formula	case	theory	remark	result
amorphous Ga-Zn oxide (Ga:Zn = 1:2)	O atom (bonded to 1 Ga and 3 Zn; 3.20 Å from the defect) at an O vacancy holding one H (charge +1; as H on metal; the missing O was bonded to 3 Ga; nearest metals Ga at 1.8 Å, Ga at 1.9 Å, Ga at 2.5 Å, Zn at 3.4 Å and Zn at 3.6 Å)	HSE06 on r²SCAN geometries	such values missed their lab check; a learned potential made the glass; includes a lasting rearrangement of the glass	electric quadrupole coupling constant C_Q of the O-17 nucleus -2.51 MHz
indium gallium oxide (amorphous, 1 In per 1 Ga)	O atom (bonded to 3 In; 2.47 Å from the defect) at interstitial H (charge -1; as H on metal; nearest metals In at 1.8 Å, In at 2.2 Å, In at 2.5 Å, Ga at 3.0 Å and Ga at 3.2 Å)	HSE06 on r²SCAN geometries	such values missed their lab check; a learned potential made the glass; usually not the lowest form at this charge	electric quadrupole coupling constant C_Q of the O-17 nucleus 4.98 MHz
amorphous InGaZnO4 of low density (5.53 g/cm³)	O atom (bonded to 1 Ga and 2 Zn; 2.67 Å from the defect) at an O vacancy with one H 2.7 Å away (charge -1; as H on metal; the missing O was bonded to 1 Ga and 2 Zn; the metals nearest to the vacant site are Ga at 1.4 Å, Zn at 1.8 Å, Ga at 2.9 Å, Zn at 3.4 Å and Ga at 3.7 Å)	LAK on r²SCAN geometries	such values missed their lab check; a learned potential made the glass; metals trap two of the electrons, and in HSE06 such forms are almost never as stable as charge +1	electric quadrupole coupling constant C_Q of the O-17 nucleus 3.78 MHz
amorphous InGaZnO_x (In/Ga/Zn molar ratio 1/2/1)	O atom (bonded to 1 In, 1 Ga and 1 Zn at 1.83 to 2.16 Å), defect-free, quenched sample 5	r²SCAN with semicore states	such values missed their lab check; a learned potential made the glass	electric quadrupole coupling constant C_Q of the O-17 nucleus 6.38 MHz
amorphous InGaZnO_x (In/Ga/Zn molar ratio 1/4/1)	O atom (bonded to 3 Ga and 1 Zn; 2.89 Å from the defect) at an O vacancy holding one H (charge +1; as H on metal; the missing O was bonded to 1 In, 2 Ga and 1 Zn; nearest metals Ga at 1.8 Å, In at 2.3 Å, Ga at 2.8 Å, Zn at 2.9 Å and Zn at 3.2 Å)	LAK on r²SCAN geometries	such values missed their lab check; a learned potential made the glass	electric quadrupole coupling constant C_Q of the O-17 nucleus -3.44 MHz
amorphous InGaZnO_x (In/Ga/Zn molar ratio 2/1/1)	O atom (bonded to 1 In, 1 Ga and 2 Zn; 2.60 Å from the defect) at an O vacancy holding one H (charge -1; as H on metal; the missing O was bonded to 2 In and 1 Ga; nearest metals In at 2.0 Å, In at 2.1 Å, Ga at 2.1 Å, Zn at 2.7 Å and Zn at 3.2 Å)	r2SCAN meta-GGA	such values missed their lab check; a learned potential made the glass; it may ionize in a larger cell; metals trap two of the electrons, and in HSE06 such forms are almost never as stable as charge +1	electric quadrupole coupling constant C_Q of the O-17 nucleus -3.38 MHz; electric field gradient asymmetry parameter 0.88
indium gallium oxide (amorphous, 1 In per 5 Ga)	O atom (bonded to 3 Ga at 1.85 to 2.04 Å), defect-free, quenched sample 5	r²SCAN with semicore states	such values missed their lab check; a learned potential made the glass	electric quadrupole coupling constant C_Q of the O-17 nucleus 5.69 MHz
amorphous Ga-Zn oxide (Ga:Zn = 5:1)	O atom (bonded to 2 Ga and 1 Zn at 1.81 to 2.07 Å), defect-free, quenched sample 7	r²SCAN with semicore states	such values missed their lab check; a learned potential made the glass; the sign means little, as η is near 1	electric quadrupole coupling constant C_Q of the O-17 nucleus -5.30 MHz
amorphous In-Zn oxide (In:Zn = 2:1)	O atom (bonded to 2 In and 1 Zn; 3.37 Å from the defect) at interstitial H (charge -1; as a hydroxyl; nearest metals In at 2.4 Å, In at 2.5 Å, Zn at 2.6 Å, In at 2.7 Å and In at 2.8 Å)	LAK on r²SCAN geometries	such values missed their lab check; a learned potential made the glass; it may ionize in a larger cell; metals trap two of the electrons, and in HSE06 such forms are almost never as stable as charge +1; includes a lasting rearrangement of the glass	electric quadrupole coupling constant C_Q of the O-17 nucleus 3.15 MHz
amorphous In-Ga oxide (In:Ga = 3:1)	O atom (bonded to 4 In at 2.09 to 2.33 Å), defect-free, quenched sample 7	r²SCAN with semicore states	such values missed their lab check; a learned potential made the glass	electric quadrupole coupling constant C_Q of the O-17 nucleus -2.28 MHz
gallium zinc oxide (amorphous, 2 Ga per 1 Zn)	O atom (bonded to 2 Ga and 1 Zn; 2.60 Å from the defect) at an O vacancy (charge 0; the missing O was bonded to 2 Ga and 1 Zn; nearest metals Ga at 1.2 Å, Ga at 1.5 Å, Zn at 2.7 Å, Ga at 3.5 Å and Zn at 3.6 Å)	LAK on r²SCAN geometries	such values missed their lab check; a learned potential made the glass; includes a lasting rearrangement of the glass	electric quadrupole coupling constant C_Q of the O-17 nucleus 4.85 MHz
amorphous InGaZnO_x (In/Ga/Zn molar ratio 3/2/1)	O atom (bonded to 2 In and 1 Zn; 2.38 Å from the defect) at an O vacancy (charge +2; the missing O was bonded to 1 Ga and 3 Zn; nearest metals Zn at 2.4 Å, Zn at 2.5 Å, Zn at 2.6 Å, Ga at 2.7 Å and In at 3.1 Å)	LAK on r²SCAN geometries	such values missed their lab check; a learned potential made the glass	electric quadrupole coupling constant C_Q of the O-17 nucleus 4.87 MHz
amorphous InGaZnO_x (In/Ga/Zn molar ratio 3/1/1)	O atom (bonded to 2 In and 2 Zn; 3.06 Å from the defect) at interstitial H (charge -1; as H on metal; nearest metals In at 1.9 Å, In at 1.9 Å, Ga at 3.2 Å, Ga at 3.3 Å and Ga at 3.3 Å)	r2SCAN meta-GGA	such values missed their lab check; a learned potential made the glass; usually not the lowest form at this charge; the sign means little, as η is near 1	electric quadrupole coupling constant C_Q of the O-17 nucleus 2.90 MHz; electric field gradient asymmetry parameter 0.90
amorphous In-Ga oxide (In:Ga = 2:1)	O atom (bonded to 3 In; 3.59 Å from the defect) at an O vacancy (charge 0; the missing O was bonded to 1 In and 2 Ga; nearest metals Ga at 1.5 Å, In at 2.1 Å, Ga at 2.1 Å, In at 3.0 Å and In at 3.5 Å)	LAK on r²SCAN geometries	such values missed their lab check; a learned potential made the glass	electric quadrupole coupling constant C_Q of the O-17 nucleus 5.37 MHz
amorphous InGaZnO_x (In/Ga/Zn molar ratio 2/1/2)	O atom (bonded to 2 In and 1 Ga; 3.49 Å from the defect) at an O vacancy holding two H (charge +2; as one H on metal and a hydroxyl; the missing O was bonded to 2 In and 1 Zn; nearest metals In at 1.8 Å, Zn at 2.5 Å, Zn at 2.7 Å, In at 2.8 Å and Zn at 3.2 Å)	r2SCAN meta-GGA	such values missed their lab check; a learned potential made the glass; the structure isn't a minimum in HSE06; includes a lasting rearrangement of the glass	electric quadrupole coupling constant C_Q of the O-17 nucleus 5.36 MHz; electric field gradient asymmetry parameter 0.41
amorphous In-Zn oxide (In:Zn = 1:2)	O atom (bonded to 1 In and 2 Zn; to 1 In and 3 Zn without the defect; 2.81 Å from the defect) at an O vacancy holding one H (charge +1; as H on metal; the missing O was bonded to 1 In and 3 Zn; nearest metals Zn at 1.9 Å, Zn at 2.0 Å, In at 2.3 Å, Zn at 2.6 Å and Zn at 3.4 Å)	r2SCAN meta-GGA	such values missed their lab check; a learned potential made the glass	electric quadrupole coupling constant C_Q of the O-17 nucleus -1.68 MHz; electric field gradient asymmetry parameter 0.53